Calculated properties

Compound	Symmetry	Case	Theory	Remark	Result
wulfenite (lead molybdate)	I41/a	(213) face	r²SCAN+U	-	surface energy 0.33 J/m²
ordered CuAl5Te0.2S7.8	P1	-	r²SCAN+rVV10	-	formation energy -1.14 eV per atom
YCa2NaTe4	P2/m	-	DFT-HSE06	-	theoretical band gap 1.46 eV
K5Pb3AuI12	Pm	-	DFT-r2SCAN	-	density 4.16 g/cm³; energy above competing phases 33 meV/atom; cohesive energy 2.61 eV/atom
InBiS3	P21/m	(101) face	r²SCAN+rVV10	-	surface energy 0.39 J/m²
manganese monogermanide (MnGe)	P63/mmc	-	DFT-r2SCAN	-	volume 16.3 Å³ per atom
CoLiSi2O6	C2/c	-	DFT-r2SCAN	-	formation energy -2.46 eV per atom
ordered Mg0.5Hg0.5Te	P3m1	-	r²SCAN+rVV10	-	bulk modulus 40 GPa
SnGa3Te4	C2/m	-	DFT-HSE06	-	theoretical band gap 0.99 eV
Ti2Al2Se4S3	P-3m1	-	vdW-DF3-opt2	-	net magnetic moment 0.00 μB per atom
Fe5GeSi2	Cmcm	-	DFT-r2SCAN	-	net magnetic moment 0.00 μB per atom
CuGaSiTe4	I-4	-	DFT-HSE06	-	theoretical least direct gap 0.92 eV
SnFe2Sc	I4/mmm	-	DFT-r2SCAN	-	density 7.12 g/cm³; energy above competing phases 313 meV/atom; cohesive energy 4.19 eV/atom; states at Fermi level 0.90 per eV per atom
ordered LiSr0.75Ca0.25Ga0.75Al0.25N2	P-1	-	DD-RSH-CAM with spin-orbit coupling	-	theoretical band gap 3.77 eV
Au4Nd3LaBa	Pmmn	-	two-component LDA	-	positron lifetime in the perfect crystal 305 ps
RuSn16Zr6InO48	P-31m	-	DFT-r2SCAN	the magnetic order is undecided	net magnetic moment 0.04 μB per atom
PbTi48Si15	P-6m2	-	DFT-r2SCAN	-	density 4.85 g/cm³; energy above competing phases 65 meV/atom; cohesive energy 5.09 eV/atom; states at Fermi level 0.81 per eV per atom
L12 Al3Gd	-	-	DFT-r2SCAN	-	net magnetic moment 0.00 μB per atom
Mo2MgSi2	P4/mbm	-	DFT-r2SCAN	-	net magnetic moment 0.00 μB per atom
Tc2TaHf	Fm-3m	-	DFT-r2SCAN	-	density 13.98 g/cm³; energy above competing phases 6 meV/atom; cohesive energy 7.27 eV/atom; states at Fermi level 0.78 per eV per atom
V2Cu5NaO12	Pn-3	-	DFT-r2SCAN	the magnetic order is undecided	net magnetic moment 0.10 μB per atom
ordered BaSrTa1.5Nb0.5O7	Cm	-	DFT-r2SCAN	-	net magnetic moment 0.00 μB per atom
AgCs2	P-3m1	-	r²SCAN+rVV10	-	volume 71.0 Å³ per atom
AcLu2S4	Cmcm	(130) face	DFT-r2SCAN	-	surface energy 0.68 J/m²